compound & symmetry & case & functional & remark & result & measured \\
\hline
BeZnSe2 & P3m1, #156 & Br_{Se} defect (next to 3 Be and 1 Zn), site fraction 1/18 & HSE & - & calculated largest spacing between adjacent energy levels near the Fermi level 2.778 eV; calculated E_gap (HOMO-LUMO) 0.000 eV; largest local magnetic moment (spin contribution) 0.048 μ_B & - \\
CoNi4Al2Si3 & Amm2, #38 & Ag_{Ni} defect (next to 2 Al, 6 Ni and 6 Si), with 12.5% silver & GGA-PBEsol & - & DOS near EF (about ±0.4 eV) 0.393 states/eV per atom & - \\
BaPI (010) & Cc, #9 & 12.7 Å thick & GGA-PBE & doubtful: the cells may differ in a second way, such as a distortion that only some of them made, so their differences needn't come from the stated change & mean nearest-neighbour distance 2.847 angstrom; separation of the film's two opposite outermost atomic planes 13.14 angstrom; minimum interatomic distance 2.068 angstrom & - \\
KHS & P21/m & (100) surface, 8.4 Å film & HSE & - & calculated E_gap 3.99 eV & - \\
lanthanum yttrium oxide (LaYO3) & P3m1, #156 & - & HSE06@PBE & - & calculated E_gap 5.93 eV & - \\
cadmium metaarsenate (CdAs2O6) & P-31m, #162 & (11-20) face, 4.9 Å thick & GGA-PBE & doubtful: it includes the strain energy of another functional's geometry & surface energy per unit area 0.70 J/m^2 & - \\
CsGaS2-mC16 & - & V_{Cs}^× defect, 32 atoms per supercell & HSE & doubtful: the k-mesh, or the interpolation on it, may be too coarse & calculated largest spacing between adjacent energy levels near the Fermi level 4.072 eV & - \\
half-Heusler ZrCoSb & F-43m & - & r²SCAN & - & cell volume per atom 18.6 Å³ per atom & - \\
BiSbSeTe2 & R3m, #160 & 2D form, thickness of 2 layers & LDA & doubtful & ionization energy 5.08 eV & - \\
Si6GeC5 & P31m, #157 & - & RPBE+D3 & - & calculated largest spacing between adjacent energy levels near the Fermi level 1.550 eV; calculated E_gap (HOMO-LUMO) 1.550 eV & - \\
WMoS4 & Cm & sheet, 2 layers & HSE06@PBE & doubtful & conduction band minimum below the vacuum level 3.61 eV & - \\
WGeSi (100) & C2/m, #12 & 12.4 Å thick & GGA-PBE & - & DOS near EF (about ±0.2 eV) 0.452 states/eV per atom & - \\
TaNb2C3 (10-10) & P-3m1, #164 & 10.9 Å thick & GGA-PBE & doubtful: it includes the strain energy of another functional's geometry & surface energy per unit area 3.20 J/m^2 & - \\
AlGa5N6 & P31m & - & LDA & doubtful: it includes the strain energy of another functional's geometry & E_form -0.87 eV atom⁻¹ & - \\
tetrataenite (NiFe) & - & - & r²SCAN & - & DOS near EF (about ±0.2 eV) 0.554 states/eV per atom; average band velocity magnitude at EF 5.583 10⁵ m/s; spin polarization near EF -54.33 %; largest local magnetic moment (spin contribution) 2.860 μ_B & Fe0.5Ni0.5 (alloy, Fm-3m): ordered moment 2.54 μB (single crystal, for Fe, 300 K, disordered, neutron scattering) \\
CoCu (11-20) & P-6m2, #187 & 5.0 Å thick & vdW-DF-cx & doubtful: it includes the strain energy of another functional's geometry & surface energy per unit area 2.64 J/m^2 & - \\
Nb2AsP & Imm2, #44 & Ge_{As} defect, with 11.1% germanium & GGA-PBEsol & - & a-axis length 3.355 angstrom; b lattice parameter 3.409 angstrom; unit-cell edge length c 11.44 angstrom; average distance from the impurity site to the 6 nearest atoms 2.604 angstrom; relative change in volume per atom 0.051 % & - \\
rutile SnO2 & P42/mnm & (100) surface, 11.9 Å film & r²SCAN+rVV10 & doubtful: it includes the strain energy of another functional's geometry & surface energy per unit area 1.74 J/m^2 & - \\
Ga5N2PAs2 & Cm, #8 & - & PBE+D3 & - & calculated E_gap (HOMO-LUMO) 0.000 eV & - \\
HfWVIrO8 & Pmmm, #47 & - & LDA & - & DOS near EF (about ±0.4 eV) 0.477 states/eV per atom; spin polarization near EF 30.57 %; largest local magnetic moment (spin contribution) 1.306 μ_B & - \\
BAs & Fmm2 & sheet, 3 layers & r²SCAN & - & ionization energy 4.90 eV & - \\
Nb8N5 & Cmmm, #65 & - & GGA-PBE & - & DOS near EF (about ±0.4 eV) 0.532 states/eV per atom & - \\
Ga2Al2AsP3 & Fmm2, #42 & - & GFN1-xTB (tight binding) & - & cell volume per atom 22.0 Å³ per atom & - \\
TaNbRu2 & P4/mmm & (110) surface, 6.4 Å film & rVV10 & doubtful: it includes the strain energy of another functional's geometry & surface energy per unit area 2.53 J/m^2 & - \\
Pt2InAs & Pmn21, #31 & - & GGA-PBEsol & - & cell volume per atom 17.7 Å³ per atom & - \\
Pt2GeSi & Pmma & - & GGA-PBEsol & - & cell volume per atom 15.1 Å³ per atom & - \\
TaW2Mo2C5 & P3m1, #156 & - & GGA-PBE & doubtful: it includes the strain energy of another functional's geometry & E_form -0.20 eV atom⁻¹ & - \\
C14 CaMg2 & - & Mg_{Ca}^× defect, 36-atom cell, Mg-rich growth conditions & LDA & doubtful: it includes the strain energy of another functional's geometry & defect formation enthalpy ΔHf 0.37 eV & - \\
α-sodium hexafluoroarsenate & - & P_{As} defect, site fraction 1/4 & HSE06@PBE & - & calculated largest spacing between adjacent energy levels near the Fermi level 7.538 eV; calculated E_gap (HOMO-LUMO) 7.538 eV & - \\
Au & Fm-3m & (111) surface, 7.1 Å film & WC & - & DOS near EF (about ±0.2 eV) 0.318 states/eV per atom & - \\
Mo2SeTe3 & P-6m2, #187 & Cl_{Se} defect, site fraction 1/6 & LDA & - & calculated E_gap (HOMO-LUMO) 0.000 eV & - \\
Cu2TeSe & P3m1, #156 & Cl_{Se} defect (site 3 of 3), with 16.7% chlorine & GGA-PBEsol & - & DOS near EF (about ±0.4 eV) 0.403 states/eV per atom & - \\